First-principles data

r2SCAN+rVV10 predicts that C₁₀H₁₂Br₄Cl₂CuN₂O (space group P1̄) has a mean Bader basin volume V_Bader of N of 13.3 Å^3, a mean Bader basin volume V_Bader of H of 4.6 Å^3, a mean Bader basin volume V_Bader of Cu of 14.4 Å^3, a mean Bader basin volume V_Bader of C of 10.4 Å^3, a mean Bader basin volume V_Bader of O of 20.3 Å^3 and a mean Bader basin volume V_Bader of Br of 37.9 Å^3.

r2SCAN predicts that Sc₂Zr₅In (space group Amm2) has a mean Bader basin volume V_Bader of Sc of 13.8 Å^3, a mean Bader basin volume V_Bader of Zr of 25.6 Å^3 and a mean Bader basin volume V_Bader of In of 30.7 Å^3.